compound & space group & case & theory & remark & result \\
\hline
amorphous InGaZnO4 of low density (5.24 g/cm³) & - & Ga atom (bonded to 4 O; 3.60 Å from the defect) at interstitial H (charge -1; as H on metal; nearest metals Zn at 1.7 Å, Zn at 1.8 Å, Zn at 2.9 Å, In at 3.0 Å and Ga at 3.6 Å) & r²SCAN & such values missed their lab check; a learned potential made the glass; usually not the lowest form at this charge; includes a lasting rearrangement of the glass & gallium-71 quadrupolar coupling C_Q 7.0 MHz; asymmetry parameter of the nuclear quadrupole interaction 0.47 \\
an isolated pair of neutral K and W atoms & - & lowest electronic state found, classical scattering by the repulsive part of the potential, by centre-of-mass energy & scalar-relativistic LDA & not checked against measurements & momentum-transfer cross section at 100 eV 4.22 Å²; momentum-transfer cross section at 300 eV 2.62 Å²; momentum-transfer cross section at 1000 eV 1.43 Å²; momentum-transfer cross section at 3000 eV 0.742 Å² \\
gas-phase ion-pair formation e⁻ + Mo(O)EtCl → Mo(O)Et⁺ (rearranged) + Cl⁻ + e⁻ & - & - & r2SCAN-D4//ωB97X-D3(BJ) & not checked against measurements; a ground state's spin is unsure & 0 K thermochemical threshold energy 8.33 eV \\
bare monoclinic HfO2(-111) & - & C atom (in C2H6N; bonded to 3 H and N; C-N 1.48 Å) of the adsorbed product of the step SiMe3(NMe2) → SiMe3* + NMe2*, coverage 0.76 per nm² & HSE06 ΔSCF on r2SCAN+rVV10 geometries & not checked against measurements; the product may have lower forms & E$_{B}$(C 1s) − E$_{B}$(C 1s of C bonded to 3 H and one N in SiMe3(NMe2) gas) -0.42 eV \\
Al substituting for In, with H added, near the a-Al$_{2}$O$_{3}$/a-In$_{3}$GaZn$_{2}$O$_{8}$ interface & - & d$_{int}$ = 2.3 Å (in a-In$_{3}$GaZn$_{2}$O$_{8}$, from interface #1) & HSE & one site in one model; not checked against measurements & passivation energy with respect to molecular H$_{2}$ for E$_{F}$ at midgap of amorphous In$_{3}$GaZn$_{2}$O$_{8}$ (exothermic < 0) -2.63 eV \\
InGaZnO4 (R3m) with Nb on 25% of the In sites (3.1×10²¹ cm⁻³) & - & crystal with Ga and Zn in separate layers, periodic array of neutral dopants, at the undoped r2SCAN lattice, site symmetry 3m, no spin-orbit coupling & TASK on r2SCAN geometries & not checked against measurements; another form is close in energy, and other methods may prefer it; one dopant per cell can't show mixed charge states; dopant states pin the Fermi level, so the carrier count is an estimate & number of delocalised electrons contributed per dopant 0.25 \\
silicon (100) surface (2×1) whose dimers each carry one hydrogen atom and one OH group, with all the groups on the same side of the row & - & C atom (in CHF2; bonded to H and 2 F, and to O of the surface) of reacted CF2 (turned into CHF2 (with H from the slab, on O)), θ = 0.85 nm⁻² & r2SCAN on r2SCAN+rVV10 geometries & other products may be lower; less sure, as electrons probably drifted into a level that the hole pulls down & net Bader charge of the core-ionized carbon atom, core-hole charge included 0.72 e; adsorbate Bader electron gain in the core-hole state (overstates charge transfer) 0.75 \\
bare (0001) surface of β-Si$_{3}$N$_{4}$ & - & band of the symmetric Si-N stretch of N bonded to Hf and two Si (mixed with the skeletal bend at Si bonded to Cl, Hf and three N; one mode per cell) at the reacting site after the step HfCl4 → HfCl3* + Cl*, computational cell 1.5 nm² in area & r2SCAN+rVV10 & such values missed their lab check in r2SCAN+rVV10; the product may have lower forms; less sure, as it couples to atoms that were held & harmonic wavenumber 814 1/cm \\
Re⁺ + I⁻ ion-pair channel in gas-phase electron–ReI collisions & - & - & r2SCAN-D4//ωB97X-D3(BJ) & not checked against measurements; a ground state's spin is unsure & 0 K thermochemical threshold energy 6.88 eV \\
PH3 adsorbed on hydroxylated α-Al2O3(0001), with 15.3 bridging OH per nm² & - & coverage 0.73 per nm², intact & RPA@PBEsol//r2SCAN+rVV10 & not checked against measurements & energy of adsorption, negative when adsorption is favorable -0.19 eV \\
C & Fd-3m & O on C's site next to a vacancy of C, charge -1, spin 3/2, about Cs symmetry & DD-PBE0 on HSE06 geometries & the ground state is unsure & N↑ − N↓ summed over all C atoms 2.87 electrons; N↑ − N↓ summed over all O atoms 0.14 electrons \\
bare W(110) surface & - & bis(tert-butylimido)bis(dimethylamido)molybdenum adsorbed on a full inhibitor layer of bis(dimethylamino)dimethylsilane (bound by SiMe2(NMe2)2 → SiC4H12N* + C2H6N*; 1.3 per nm²), 1.48 nm² of surface per supercell & optB88-vdW//r2SCAN+rVV10 & not checked against measurements & adsorption energy of the intact molecule, negative when bound -0.98 eV \\
RuO$_{2}$ adsorbed on Ru(0001) with an Si precoverage of 15.7 nm⁻² & - & slab area 1.02 × 10⁻¹⁴ cm² per cell & rev-vdW-DF2 & this method missed its lab check on clean surfaces; the layer is metastable & E$_{ad}$ (negative = bound) -6.35 eV; change in adsorbate binding energy from the clean surface (positive = weakened, negative = strengthened) -1.32 eV \\
amorphous InGaZnO_x (In/Ga/Zn molar ratio 4/2/3) & - & O atom (bonded to 3 In at 1.97 to 2.16 Å), defect-free, melt-quenched sample 5 & r²SCAN & such values missed their lab check; a learned potential made the glass & NQCC C_Q for ¹⁷O -4.06 MHz; asymmetry parameter of the nuclear quadrupole interaction 0.86 \\
Nb/1T-PtS$_{2}$ monolayer with one upper-face S monovacancy (one Nb atom, no substrate) & - & - & r2SCAN+rVV10 & this method missed its lab check & energy at the penetration transition state, referenced to the free atom -4.79 eV; transition-state energy for passing through the sheet, relative to bulk Nb 1.98 eV \\
bare Mo(110) & - & N atom (bonded to 3 C, and to Mo of the surface; one of 2 alike) of intact adsorbed 1,3-dimethylimidazol-2-ylidene, coverage 0.89 per nm² & r2SCAN on r2SCAN+rVV10 geometries & - & ground-state QTAIM charge of N -1.24 e; net Bader charge of the core-ionized nitrogen atom, core-hole charge included -1.21 e; adsorbate Bader electron gain in the core-hole state (overstates charge transfer) 0.77 \\
ordered Hf$_{0.5}$Zr$_{0.5}$O$_{2}$ & P2$_{1}$ & Al at the Hf position, alloy with an ordered atomic arrangement & DD-RSH-CAM & this method missed its lab check & most positive thermodynamically stable charge state 1 e; q$_{min}$ (lowest stable charge state) -1 e \\
fluorite-type ScH$_{2}$ & Fm-3m & - & r2SCAN + Boltzmann transport with electron-phonon scattering & this method missed its lab check on Hall coefficients for a constant mean free path & 295 K ordinary Hall coeff. (low field, − for electrons, + for holes) 0.122 ×10⁻¹⁰ m³/C; μ$_{Hall}$ (T = 295 K, e-ph scattering only) 0.83 cm2/V·s \\
gas-phase ion-pair dissociation e⁻ + CoH(CO)$_{2}$ → Co(CO)$_{2}$⁺ + H⁻ + e⁻ & - & - & B2GP-PLYP-D3(BJ)//ωB97X-D3(BJ) & not checked against measurements & 0 K thermochemical threshold energy 8.48 eV \\
wurtzite Al0.67Sc0.33N with P on 8.33% of the anion sites & - & stress-free, one quasi-random Al32Sc16P4N44 cell, single domain & r2SCAN+rVV10 & this method missed its lab check & piezoelectric tensor component d$_{33}$ 12.1 pm/V; piezoelectric tensor component d$_{31}$ -4.6 pm/V; piezoelectric tensor component d$_{15}$ -2.5 pm/V; thin-film piezoelectric coefficient d33,f along c, substrate-clamped 7.80 pm/V \\
wet-etch step in which aqueous HF cleaves the Si-Si bond of the Si(SiH$_{3}$)(SnH$_{3}$)(OH)-SiH$_{3}$ cluster representing SiGeSn & - & 3 added explicit waters, c(etchant) = 1 mol/L, along the associative path & ωB97M-V/C-PCM//B3LYP-D4 & this method missed its lab check; a structure keeps a stray imaginary mode & Gibbs free energy of TS2 (Si–Si cleavage with 2 H transfers) relative to the separated reactants at 25 °C 109.0 kJ/mol \\
polar orthorhombic (Pca21) Hf0.5Zr0.5O2 with Gd on 3.12% of the cation sites and Ta on 3.12% of the cation sites & - & stress-free, one quasi-random Hf15Zr15GdTaO64 cell, single domain, axis 1 the long one and 3 along the polarization as counted from fluorite & GGA-PBEsol & not checked against measurements & piezoelectric tensor component e$_{33}$ -1.49 C/m²; piezoelectric tensor component e$_{31}$ -1.67 C/m²; piezoelectric tensor component e$_{32}$ -1.60 C/m²; piezoelectric tensor component e$_{15}$ -0.25 C/m²; piezoelectric tensor component e$_{24}$ 0.74 C/m² \\
CuAl$_{2}$ & I4/mcm & one B atom captured by the Cu monovacancy, B adjacent to 2 Cu and 8 Al & r²SCAN & - & B vibrational energy ħω (lowest of three modes, frozen host lattice) 28 meV; B vibrational energy ħω (middle of three modes, frozen host lattice) 28 meV; highest vibrational mode energy ħω of B (host atoms fixed) 41 meV \\
an isolated pair of neutral C and F atoms & - & lowest electronic state found, spin-unrestricted & scalar-relativistic r2SCAN & - & twice the total spin projection (2S_z) at 0.6 Å 1; twice the total spin projection (2S_z) at 0.7 Å 1; twice the total spin projection (2S_z) at 0.8 Å 1; twice the total spin projection (2S_z) at 0.9 Å 1; twice the total spin projection (2S_z) at 1 Å 1; twice the total spin projection (2S_z) at 1.1 Å 1 \\
melt-quenched TiN thin film on bcc W(110) & - & 44 atoms/nm² layer, averaged over 2 samples, 114 Å² surface cell & r²SCAN & not checked against measurements; a learned potential made the layer; so thin a layer can crystallize, which makes the result depend on the cell & k∥-conserving fraction of electron reflection 0.33; probability of electron reflection into another band 0.38 \\
amorphous In-Ga-Zn oxide (In:Ga:Zn = 5:1:3) & - & O atom (bonded to 2 In and 1 Ga at 1.84 to 2.11 Å), defect-free, quenched sample 4 & HSE06 on r2SCAN geometries & such values missed their lab check; a learned potential made the glass & NQCC C_Q for ¹⁷O 4.81 MHz \\
pristine Ir(111) & - & surface Ir atom (bonded to 9 Ir, and to O and C of the adsorbate; 0.1 Å above the adsorbate-free surface's top heavy atom) beside intact adsorbed CoCp(CO)2, θ = 0.98 nm⁻² & PBEsol ΔSCF on r2SCAN+rVV10 geometries & its lab check passed, but had no case like this; partly dissociated, with a bond stretched by over 18%; at best metastable, as a reacted form is lower & Ir 4f7/2 core-electron binding energy (CEBE) from E$_{F}$ on a scale anchored to one measured line 60.59 eV; binding energy offset of the iridium 4f7/2 photoemission peak from the substrate's own peak -0.21 eV \\
monoclinic (P21/c) Hf0.5Zr0.5O2 with N on 6.25% of the anion sites and compensating vacancies on 3.12% of the O sites & - & stress-free, one quasi-random Hf16Zr16O58N4 cell & r2SCAN+rVV10 & not checked against measurements & relative energy with respect to the ferroelectric Pca2_1 phase -40.5 meV per formula unit \\
amorphous InGaZnO_x (In/Ga/Zn molar ratio 5/1/6) & - & In atom (bonded to 6 O; 3.53 Å from the defect) at interstitial H (charge -1; as H on metal; nearest metals In at 1.9 Å, Zn at 1.9 Å, Zn at 3.0 Å, In at 3.1 Å and In at 3.3 Å) & r²SCAN & such values missed their lab check, which had only other elements; a learned potential made the glass; usually not the lowest form at this charge & QCC C_Q for In-115 -132 MHz; asymmetry parameter of the nuclear quadrupole interaction 0.34 \\
the gas-phase reaction Hf(NMe2)2(OH)2 → Hf(NMe2)2(OH) + OH & - & - & CCSD(T)//PBE0-D3(BJ) & not checked against measurements & BDE_298 550.6 kJ/mol \\
5-layer stack of WSe2 in AbA CaC BcB CaC AbA stacking & - & stacking notation starts at the bottom, capitals mark anions & LDA & not checked against measurements; the LDA lacks long-range dispersion & interlayer binding energy per unit area per interface 12.44 meV/Å² \\
4H-SiC & P63mc & P on C's site next to interstitial C, 4H polytype, charge -1, on the C site with 4 Si at 1.88 to 1.90 Å, atom: C with 1 C at 1.47 Å and 3 Si at 1.70 to 1.93 Å, part of the defect & r2SCAN ΔSCF & such values missed their lab check & C 1s core-level shift with respect to the site-averaged pristine bulk value -2.30 eV; initial-state contribution to the C 1s core-level shift relative to the average over C sites in the perfect crystal -1.99 eV; ΔE$_{B}$(C 1s) due to final-state effects (vs. site-averaged C in the pristine host) -0.31 eV \\